Crystal  Symmetry  Case  Theory  Remark  Result
Li₄P₂S₆  P3̄m1, #164  p-type transport  r2SCAN+SOC  -  Seebeck coefficient at 600 K (doping 1e+18 per cm³) 626 μV/K; Seebeck coefficient at 600 K (doping 1e+19 per cm³) 428 μV/K; Seebeck coefficient at 600 K (doping 1e+20 per cm³) 236 μV/K; Seebeck coefficient at 600 K (doping 1e+21 per cm³) 76 μV/K
Ca₂H₆Ru  Fm3̄m, #225  -  r2SCAN  -  theoretical band gap 2.8 eV
GePtS₄  C2/m, #12  -  r2SCAN+rVV10  -  highest phonon frequency 368 cm-1; mean phonon frequency 248 cm-1; Debye temperature of the mean phonon frequency 475 K; widest phonon gap 0 cm-1; zero point energy 46.0 meV/atom; isochoric specific heat at 298 K 0.332 J/(g K)
Ba₄FeO₈Ta  Cmmm, #65  -  r2SCAN+U  -  theoretical band gap 2.2 eV
SrGeIrO6  P-31c  at 600 K  r2SCAN  -  frequency below which heat is carried (50%) 65 cm-1; frequency below which heat is carried (90%) 148 cm-1
BaAgAuGeSe4  C2  electrons  r2SCAN+SOC  The undoped crystal's own electrons and holes change the coefficient by 10 μV/K or more up to 10¹⁸ per cm³ at 600 K and up to 10¹⁹ at 900 K, and the second set's often at heavier doping and lower temperature too. Those values hang on the gap, and on giving electrons and holes the same relaxation time. r2SCAN usually makes a gap too narrow. HSE06 gives these bands a gap of 0.81 eV  highest power factor over relaxation time (with a coefficient of at least 100 microvolt per K, 300 K) 3.2 ×10¹⁰ W/(m K² s); highest power factor over relaxation time (with a coefficient of at least 100 microvolt per K, 600 K) 14 ×10¹⁰ W/(m K² s)
ZnSnO3  R-3c  electrons  r2SCAN+SOC  -  Seebeck coefficient at 600 K (doping 1e+18 per cm³) -386 μV/K; Seebeck coefficient at 600 K (doping 1e+19 per cm³) -198 μV/K; Seebeck coefficient at 600 K (doping 1e+20 per cm³) -63 μV/K
O₅PW  P2₁2₁2₁, #19  -  r2SCAN+U and HSE06  -  static dielectric constant 11
orthorhombic GeS  -  -  r2SCAN+rVV10  -  mean linear thermal expansion at 300 K 11.0 ppm/K; mean linear thermal expansion from 300 to 1000 K 11.2 ppm/K; fully quasi harmonic thermal expansion at 300 K 11.9 ppm/K; mean Gruneisen parameter at 300 K 0.47; thermal pressure at 300 K 0.86 MPa/K; zero point swelling 0.24 % of volume
Co₃FeGa₂  P4/mmm, #123  -  r2SCAN  -  highest phonon frequency 308 cm-1; mean phonon frequency 206 cm-1; Debye temperature of the mean phonon frequency 394 K; widest phonon gap 0 cm-1; zero point energy 38.2 meV/atom; isochoric specific heat at 298 K 0.369 J/(g K)
CoMg₆MnO₈  P4/mmm, #123  -  r2SCAN+U  -  rms displacement along one axis at 298 K (Mg) 0.066 Å; rms displacement along one axis at 298 K (Co) 0.060 Å; rms displacement along one axis at 298 K (Mn) 0.062 Å; rms displacement along one axis at 298 K (O) 0.066 Å
AsAuBa₂  Fm3̄m, #225  electrons in the conduction band  r2SCAN+SOC  The undoped crystal's own electrons and holes change the coefficient by 10 μV/K or more up to 10¹⁹ per cm³ at 900 K, and the second set's often at heavier doping and lower temperature too. Those values hang on the gap, and on giving electrons and holes the same relaxation time. r2SCAN usually makes a gap too narrow. HSE06 gives these bands a gap of 0.86 eV  highest power factor over relaxation time (300 K) 17 ×10¹⁰ W/(m K² s); highest power factor over relaxation time (600 K) 46 ×10¹⁰ W/(m K² s); highest power factor over relaxation time (900 K) 75 ×10¹⁰ W/(m K² s)
K2Cu2GeS4  P2/c  -  r2SCAN  -  rms displacement along one axis at 0 K (K) 0.068 Å; rms displacement along one axis at 0 K (Cu) 0.059 Å; rms displacement along one axis at 0 K (Ge) 0.043 Å; rms displacement along one axis at 0 K (S) 0.055 Å
Ga2S3  Cm  -  r2SCAN and r2SCAN+rVV10  signs depend on the cell's orientation  Pockels coefficient (r62) -1.87 pm/V; Pockels coefficient (r42) -1.57 pm/V; Pockels coefficient (r31) 1.52 pm/V; Pockels coefficient (r53) 1.49 pm/V; Pockels coefficient (r13) -1.36 pm/V; Pockels coefficient (r33) 1.33 pm/V
GaVO4  Pnc2  -  r2SCAN  -  refractive indices for light polarised (along a) 2.524; refractive indices for light polarised (along b) 2.620; refractive indices for light polarised (along c) 2.335
Bi₂Te₃  Fmm2, #42  p-type transport  HSE06+SOC  -  highest power factor over relaxation time (300 K) 13 ×10¹⁰ W/(m K² s); highest power factor over relaxation time (600 K) 29 ×10¹⁰ W/(m K² s); highest power factor over relaxation time (900 K) 49 ×10¹⁰ W/(m K² s)
Li₂O₄Te  P4₁22, #91  at 600 K  r2SCAN  -  cubic forces at classical thermal displacements percent of harmonic 21; four phonon percent of heat carrying phonons scattering 11; tunnelling percent of conductivity 30
Cd3BeS4  I-42m  at 300 K  r2SCAN  -  lattice thermal conductivity within one 100 nm grain (a) 3.1 W/(m K); lattice thermal conductivity within one 100 nm grain (b) 3.1 W/(m K); lattice thermal conductivity within one 100 nm grain (c) 2.5 W/(m K)
beta-Mg₂O₇P₂  C2/m, #12  electrons in the conduction band  HSE06+SOC  -  Seebeck coefficient at 300 K (doping 1e+18 per cm³) -395 μV/K; Seebeck coefficient at 300 K (doping 1e+19 per cm³) -206 μV/K; Seebeck coefficient at 300 K (doping 1e+20 per cm³) -64 μV/K
Cs2PuO2Cl4  C2/m  -  r2SCAN+rVV10  -  mean on site force constant (Cs) 29 N/m; mean on site force constant (Pu) 765 N/m; mean on site force constant (O) 264 N/m; mean on site force constant (Cl) 56 N/m
CdCu₂In₂Se₅  Cm, #8  at 300 K  r2SCAN+rVV10  -  cubic forces at classical thermal displacements percent of harmonic 23; four phonon percent of heat carrying phonons scattering 24; tunnelling percent of conductivity 3
Ga₂O₆SnSr  R3̄, #148  -  r2SCAN  -  isochoric specific heat at 298 K 0.434 J/(g K)
Ba₂FLa₃O₁₂Si₃  P6₃/m, #176  electrons in the conduction band  r2SCAN+SOC  The electrons are so heavy that they may hop rather than move in bands, which the calculation assumes  Seebeck coefficient at 600 K (doping 1e+18 per cm³) -908 μV/K; Seebeck coefficient at 600 K (doping 1e+19 per cm³) -709 μV/K; Seebeck coefficient at 600 K (doping 1e+20 per cm³) -511 μV/K; Seebeck coefficient at 600 K (doping 1e+21 per cm³) -314 μV/K
BaCuLaS₂Te  Cmcm, #63  electrons in the conduction band  HSE06+SOC  -  Seebeck coefficient at 900 K (doping 1e+18 per cm³) -592 μV/K; Seebeck coefficient at 900 K (doping 1e+19 per cm³) -394 μV/K; Seebeck coefficient at 900 K (doping 1e+20 per cm³) -204 μV/K; Seebeck coefficient at 900 K (doping 1e+21 per cm³) -64 μV/K